compound; case; method; result
silicon nitride cluster model Si(OH)₃-N(SiH₃)₂ in the second intermediate state of its Si–N bond-breaking reaction with aqueous H₂PO₄⁻; "3 further explicit waters, etchant at 1 mol/L, associative path; at this point: adduct"; B3LYP-D4/C-PCM; Si-N distance (bond to the leaving group) 2.107 Å
intermediate in the aqueous cleavage of the Si-N bond of SiF-NH at a corner of the cage Si4(NH)6, whose other corners bear H (a cluster model of silicon nitride) by acid hydrolysis with H3O⁺; "3 further explicit waters, etchant at 1 mol/L, associative path; at this point: adduct"; B3LYP-D4/C-PCM; "Si-N distance (bond to the leaving group) 2.048 Å; Si-O distance (new bond) 1.823 Å; angle between the new bond and the bond to the leaving group 168 degrees"
third intermediate in the aqueous cleavage of the Si-N bond of Si(NH2)3-NHSiH3 (a cluster model of silicon nitride) by water; "3 further explicit waters, in pure water, associative path; at this point: adduct"; B3LYP-D4/C-PCM; "Si-N distance (bond to the leaving group) 2.056 Å; Si-O distance (new bond) 1.611 Å; angle between the new bond and the bond to the leaving group 90 degrees"
third transition state in the aqueous cleavage of the Si-N bond of Si(NH2)2F-NHSiH3 (a cluster model of silicon nitride) by F⁻; "6 further explicit waters, etchant at 1 mol/L, associative path; at this point: H transfer"; B3LYP-D4/C-PCM; "Si-N distance (bond to the leaving group) 1.771 Å; magnitude of the imaginary frequency 174 cm-1"
second transition state in the aqueous cleavage of the Si-N bond of Si(OH)3-NH2 (a cluster model of silicon nitride) by acid hydrolysis with H3O⁺; "3 further explicit waters, etchant at 1 mol/L, associative path; at this point: H transfer"; B3LYP-D4/C-PCM; "Si-N distance (bond to the leaving group) 1.942 Å; magnitude of the imaginary frequency 437 cm-1"
second transition state in the aqueous cleavage of the Si-N bond of Si(NH2)(OH)2-N(SiH3)2 (a cluster model of silicon nitride) by F⁻; "3 further explicit waters, etchant at 1 mol/L, associative path; at this point: Si-N breaks"; B3LYP-D4/C-PCM; "Si-N distance (bond to the leaving group) 2.466 Å; magnitude of the imaginary frequency 162 cm-1"
first transition state for cleavage of the Si-N bond in the silicon nitride cluster model Si(NH₂)₃-NHSiH₃ by aqueous H₂PO₄⁻; "3 further explicit waters, etchant at 1 mol/L, associative path; at this point: Si-O forms"; B3LYP-D4/C-PCM; "Si-N distance (bond to the leaving group) 1.712 Å; magnitude of the imaginary frequency 94 cm-1; Si-O distance (forming bond) 2.275 Å; angle between the forming bond and the bond to the leaving group 78 degrees"
third intermediate in the aqueous cleavage of the Si-N bond of Si(NH2)3-NHSiH3 (a cluster model of silicon nitride) by HF2⁻ with NH4⁺; "3 further explicit waters, etchant at 1 mol/L, its parts already together, associative path; at this point: adduct"; B3LYP-D4/C-PCM; "Si-N distance (bond to the leaving group) 2.042 Å; Si-F distance (new bond) 1.722 Å; angle between the new bond and the bond to the leaving group 180 degrees"
the first transition state in the aqueous cleavage of the Si-N bond of Si(NHSiH3)(OSiH3)(OH)-NHSiH3 (a cluster model of silicon oxynitride) by HF with H3O⁺; "3 further explicit waters, etchant at 1 mol/L, its parts already together, associative path; at this point: Si-F forms and H transfer"; B3LYP-D4/C-PCM; "Si-N distance (bond to the leaving group) 1.865 Å; magnitude of the imaginary frequency 74 cm-1; Si-F distance (forming bond) 2.583 Å; angle between the forming bond and the bond to the leaving group 173 degrees"
fifth intermediate in the aqueous cleavage of the Si-N bond of Si(NH2)3-NHSiH3 (a cluster model of silicon nitride) by two HF; "3 further explicit waters, etchant at 1 mol/L, its parts already together, associative path; at this point: adduct"; B3LYP-D4/C-PCM; Si-N distance (bond to the leaving group) 1.978 Å
the second transition state in the aqueous cleavage of the Si-N bond of Si(OH)3-NH2 (a cluster model of silicon nitride) by H3PO4; "2 further explicit waters, etchant at 1 mol/L, associative path; at this point: Si-N breaks"; B3LYP-D4/C-PCM; "Si-N distance (bond to the leaving group) 2.568 Å; magnitude of the imaginary frequency 118 cm-1"
gaseous Si(NMe2)2(OEt); name: bis(dimethylamido)(ethoxo)silicon; ωB97X-D3(BJ); "Si-N distance (center to ligand) 1.722 Å; Si-O distance 1.661 Å; N-Si-N angle 108 degrees; smallest N-Si-O angle 103 degrees; largest N-Si-O angle 116 degrees"